DFT results

| compound | space group | case | functional | result |
|---|---|---|---|---|
| YCrGe3 | P6_3/mmc, #194 | spin polarisation off | WC | D(E) averaged from about 0.2 eV below to about 0.2 eV above EF 0.682 states/eV per atom |
| PtNi3Si4 | Pm, #6 | applied [100]–[010] shear of +3.38% | PBE | D(E) averaged from about 0.2 eV below to about 0.2 eV above EF 0.304 states/eV per atom; E_strained − E_unstrained 4.825 meV atom⁻¹; shear stress τ 3.526 GPa |
| HfZr2SiN4 | Pmm2 | - | PBEsol | D(E) averaged from about 0.2 eV below to about 0.2 eV above EF 0.232 states/eV per atom |
| BaTaO3 | Pm-3m, #221 | - | PBE | D(E) averaged from about 0.2 eV below to about 0.2 eV above EF 0.245 states/eV per atom; G_Hill 93.35 GPa; VRH Young's modulus 238.7 GPa; elastic modulus C11 346.6 GPa; elastic modulus C12 96.42 GPa; elastic modulus C44 76.63 GPa |